reaction MoCp2Cl* → MoCpCl* + (Cp)* on Mo(110); r²SCAN+rVV10//rev-vdW-DF2 (remark: the same calculation in rev-vdW-DF2 missed its lab check; further bonds break past the saddle); ETS − EIS, with the adsorbed reactant as initial state 0.53 eV
amorphous oxide with a metal composition of In:Ga:Zn = 1:3:2, O atom (bonded to 1 In, 1 Ga and 2 Zn; 2.94 Å from the defect) at interstitial H (charge -1; as H on metal; nearest metals Zn at 1.6 Å, Ga at 2.2 Å, Zn at 2.7 Å, Ga at 2.9 Å and In at 3.0 Å); HSE06 on r²SCAN geometries (remark: such values missed their lab check; a learned potential made the glass; usually not the lowest form at this charge); oxygen-17 quadrupolar coupling C_Q 2.91 MHz
gas-phase reaction Hf(CH3O)3Cp + Si(NH2)4 → Hf(CH3O)2(NH2)Cp + Si(NH2)3(OCH3), second reactant: a molecular model of an amino group; surface modeled: silicon nitride; PBE0-D3(BJ)//ωB97X-D3(BJ) (remark: not checked against measurements; another of the model's groups binds in the highest saddle, which may lie too low); ΔHTS (298 K, singlet, step 2 of 2, vs. separated reactants) -7.7 kJ/mol
vacuum-separated Hf0.5Zr0.5O2 (101) slab containing 8 cation planes and constructed from the non-centrosymmetric orthorhombic structure (space group Pca2_1), polar c axis, layer-by-layer Hf/Zr ordering, 5 adsorbed H2O per face per 37 Å² surface unit cell; LDA on r²SCAN+rVV10 geometries (remark: not checked against measurements; some molecules are loosely bound and turn easily; sensitive to the arrangement of H); E_vac(P+ face) − E_vac(P− face) -3.60 eV